When a C atom (bonded to 3 H and Zn; one of 2 alike) of intact adsorbed ZnMe2 on clean RuAl(110) surface (at a coverage of 1.00/nm²) is calculated with RPBE ΔSCF on r2SCAN+rVV10 geometries (remark: not checked against measurements; at best metastable, as a reacted form is lower), the core-level C 1s binding-energy shift (relative to C bonded to 3 H and Zn in gaseous ZnMe2, after adding the adsorbate-free surface's work function) is -1.65 eV.
We ran r2SCAN-D4//ωB97X-D3(BJ) on gaseous OsOF3⁻ (singlet, anion of: trifluorooxoosmium) and found that its ΔE_elec(triplet − singlet) is 0.01 eV.
When the F_{i}–Al_{Ga} complex in monoclinic indium gallium zinc oxide (InGaZnO4) (space group P2/m) (ordered cations, ground-state configuration in each charge state) is calculated with DD-r2SCAN (remark: not checked against measurements), the defect relaxation volume for q = 0 is 6.8 Å³.
We ran r2SCAN-D4//PBE0-D3(BJ) on the gas-phase reaction SnH3(NEtMe) → SnH3 + NEtMe (remark: not checked against measurements) and found that its bond dissociation enthalpy at 298 K is 221.4 kJ mol⁻¹.
We ran DFT (PBEsol) on orthorhombic nickel monosilicide (NiSi) (space group Pnma) (MnP-type, b < a < c, (001)[010] shear, all other stress components relaxed) (remark: not checked against measurements; not well converged with the k-mesh, so an early peak may not be real) and found that its critical engineering shear strain at the stress peak is 10.5 %.
We ran scalar-relativistic r2SCAN on the nitrogen–krypton neutral-atom pair in isolation (positive sign corresponds to δ+ on Kr, lowest electronic state obtained) and found that its dipole moment at R = 0.125 Å is 0.08 D, its dipole moment at R = 0.15 Å is -0.11 D, its dipole moment at R = 0.2 Å is -0.28 D, its dipole moment at R = 0.25 Å is -0.24 D, its dipole moment at R = 0.3 Å is -0.96 D and its dipole moment at R = 0.35 Å is -0.33 D.
When initially bare rutile TiO2(110), after adsorbing 7.8 HCl per nm² (1.15 nm² cell) is calculated with r2SCAN+rVV10 (remark: a rebuilt layer, which a real surface needn't reach; sensitive to the slab's thickness), the mean Bader charge before modification of surface O bonded to 1 H of the added atoms is -1.04 e, the Q_Bader (mean, after modification) of surface O bonded to 1 added H is -1.21 e, the pre-modification average O–Ti back-bond distance (bonds that remain unbroken) at surface O sites that bind 1 added H is 1.817 angstrom and the d_bb(O–Ti), mean over intact back bonds, after modification, surface O bonded to 1 added H is 1.952 angstrom.
When monoclinic HfO2, space group P21/c, doped with yttrium (6.25% of cation sites) and containing 1.56% compensating oxygen vacancies (unstressed, disorder represented by a single Hf30Y2O63 quasirandom cell) is calculated with r2SCAN meta-GGA, the shortest axis of the pseudocubic unit cell is 5.135 angstrom, the intermediate pseudocubic lattice constant is 5.198 angstrom and the largest of the three pseudocubic cell lengths is 5.308 angstrom.
We ran r2SCAN+rVV10 on rev-vdW-DF2 geometries on an ordered monolayer of the thiol C11H24OS (R-SH → RS* + H*, R = 11-hydroxyundecyl, H* on a surface anion) on bare monoclinic HfO2(-111) substrate (molecular coverage 4.58 nm⁻², 2 per periodic cell) (remark: this kind of calculation missed its lab check; such changes were mostly too negative; protons moved, so the layer isn't quite the equation's product) and found that its work function shift relative to the uncoated surface, from the vacuum potential step in the absence of band bending is 0.53 eV.
We ran r2SCAN+rVV10 on the reaction HfCl4 → HfCl3* + Cl* at a full inhibitor layer of acetylacetone (enol) (bound by Hacac → C5H7O2* + ½ H2; 2.7 per nm²) on bare Cu(111) surface (1.48 nm² surface unit cell) (remark: the inhibitors move aside, over an unknown barrier) and found that its QTAIM charge of the reacting Hf atom at the transition state is 2.42 e and its QTAIM charge of the reacting Cl atom at the transition state is -0.61 e.
When the reaction O-H* + HfCl4 → O-HfCl3* + HCl (first ligand exchange) on Si(100)-(2×1) with each dimer carrying OH on one atom and H on the other, OH always on the same side of the row (surface cell area 1.18 nm²) is calculated with ωB97M-V//r2SCAN+rVV10 (remark: not checked against measurements), the adsorption energy prior to reaction, negative for binding is -1.45 eV, the reaction energy with both reactants and products at infinite separation is -0.59 eV, the reaction energy from separated reactants to adsorbed products, before desorption is -0.84 eV and the product desorption energy is 0.25 eV.
We ran r2SCAN+rVV10 on antipolar orthorhombic (Pbca) Hf0.5Zr0.5O2 with Gd on 12.5% of the cation sites and compensating vacancies on 3.12% of the O sites (stress-free, one quasi-random Hf14Zr14Gd4O62 cell) and found that its average QTAIM atomic charge of Gd is 2.21 e, its average QTAIM atomic charge of Hf is 2.72 e, its average QTAIM atomic charge of Zr is 2.68 e and its average QTAIM atomic charge of O is -1.36 e.
When the gas-phase dissociation Cu(OH)(Me-amd)⁺ → Cu(OH)⁺ + Me-amd (Me-amd: N,N'-dimethylacetamidinato) is calculated with ωB97M-V//ωB97X-D3(BJ) (remark: not checked against measurements; a ground state's spin is unsure), the E_diss at 0 K is 4.37 eV.
We ran a mean-field microkinetic model on r2SCAN+rVV10//rev-vdW-DF2 (worse than guessing on published processes) on thermal IrSi ALD on IrSi(011) (Si termination, b < a < c) with IrCl3 precursor followed by SiH3CH3 co-reactant (doses: 10 Pa for 2 s then 100 Pa for 10 s, with 5 s purges) (remark: this model missed its lab check; growth from the precursor alone may be false; some by-products' volatility is assumed; saturation is unsure, as dense layers rebuild the surface; unlimited, CVD-like growth from an endless supply of gas; the amount may depend on the film's assumed reach) and found that its net GPC (Ir, 300 °C) is 42 atoms/nm² and its net GPC (Si, 300 °C) is 48 atoms/nm².
We ran r2SCAN-D4//ωB97X-D3(BJ) on the ionizing electron–Cu(CO)3 collision producing Cu(CO)2 + CO⁺ + 2e in the gas phase (remark: not checked against measurements) and found that its thermochemical reaction threshold ΔE(0 K) is 15.07 eV.
When a C atom (bonded to 3 H and Hf) of intact adsorbed Hf(MeCp)2Me(OMe) on dehydrated amorphous SiO2 with strained, exposed Si sites and 1.4 free OH/nm² (at a coverage of 0.69/nm²) is calculated with r2SCAN ΔSCF on r2SCAN+rVV10 geometries (remark: not checked against measurements; one small patch, and a learned potential made the glass; the surface is metastable, as it has a lower form), the core-level C 1s binding-energy shift (relative to C bonded to 3 H and Hf in gaseous Hf(MeCp)2Me(OMe)) is -0.02 eV, the initial-state part of the C 1s shift (relative to C bonded to 3 H and Hf in gaseous Hf(MeCp)2Me(OMe)) is 0.66 eV and the final-state (screening) part of the C 1s shift (relative to C bonded to 3 H and Hf in gaseous Hf(MeCp)2Me(OMe)) is -0.68 eV.
When cyclo[C(CH(CH3)2)CHCHC(CH2)CHCH]* + O* → cyclo[C(C(CH3)2)CHCHC(CH2)CHCH]* + OH* on Ru(0001) is calculated with RPBE//rev-vdW-DF2, the activation energy E_a (reference: reactants adsorbed separately) is 1.63 eV.
We ran r2SCAN+rVV10//rev-vdW-DF2 on the dissociation of adsorbed NH2N into adsorbed NH2 and adsorbed N on the N/Ti-terminated (100) surface of TiN (remark: the same calculation in rev-vdW-DF2 missed its lab check) and found that its activation energy from the adsorbed reactant is 1.24 eV.
When a Ga atom (bonded to 5 O at 1.85 to 1.99 Å) in a-GaZnO (Ga:Zn = 2:1) (pristine structure from quench run 2) is calculated with LAK on r2SCAN geometries (remark: such values missed their lab check; a learned potential made the glass), the ⁷¹Ga C_Q is 18.8 MHz.
When the process TeCl3(g) + e⁻ → TeCl2(g) + Cl⁺(g) + 2e⁻ is calculated with B2GP-PLYP-D3(BJ)//ωB97X-D3(BJ) (remark: not checked against measurements), the thermochemical reaction threshold ΔE(0 K) is 14.46 eV.
We ran r2SCAN+rVV10 on an isolated slab with 2 metal-atom layers built from bulk P21/c ZrO2 in the (-111) orientation (after in-plane lattice relaxation, areas referred to the as-cut slab, bare surfaces) (remark: the same calculation in HSE06 missed its lab check; the k-mesh can miss a band edge) and found that its ionisation energy I from bulk E_v (mean of top and bottom faces) is 7.12 eV.
When cyclo[CCH(O)CH2CH2CCHCH2CH2]_ad + O_ad → cyclo[CCH(O)CH2CH2CCHCH2CH]_ad + OH_ad on the (211) surface of Rh is calculated with rev-vdW-DF2 (remark: this method missed its lab check), the activation energy E_a (reference: reactants adsorbed separately) is 1.58 eV.
When one O2 molecule on free-standing monolayer h-BN with a six-atom hole (one ring) whose 6 rim atoms each carry one H is calculated with RPBE-D3(0) on r2SCAN+rVV10 geometries (remark: r2SCAN+rVV10 missed its lab check on the few such cases measured; the molecule can also react with the sheet), the physisorption energy (negative if bound) is -0.098 eV.
When the reaction SiH2Cl2(g) → SiHCl2* + H* (dissociative adsorption; SiHCl2 goes to the Si atom and H to the Ga atom) at the two atoms of one dimer (bare Si and bare Ga) on unpassivated, adsorbate-free Si(001) surface, 2×1 (surface cell area 2.36 nm²) is calculated with transition-state theory on HSE06-D3(BJ)//r2SCAN+rVV10 (remark: r2SCAN+rVV10 missed its lab check on barriers), the log k (base 10, s⁻¹) referenced to the adsorbed state, T = 800 °C is 8.3 and the log k (base 10, s⁻¹) referenced to the adsorbed state, T = 1000 °C is 8.9.